Calculated properties

r²SCAN predicts that Zr₅Al₃N (space group P6₃/mcm) has an E_form of -0.80 eV atom⁻¹.
r²SCAN gives LaNi₂PtB (space group Imma) a ρ of 9.80 g/cc, an energy relative to competing phases of 43 meV per atom, an E_coh of 5.69 eV atom⁻¹ and a N(E_F) of 0.51 per eV per atom.
HSE06 gives Pb₅TeO₈ (space group P2₁/c) a volume of 17.8 Å^3/atom.
rev-vdW-DF2 gives Ga₂GeSe (space group I4̄2d) a net spin moment of 0.00 Bohr magnetons per atom.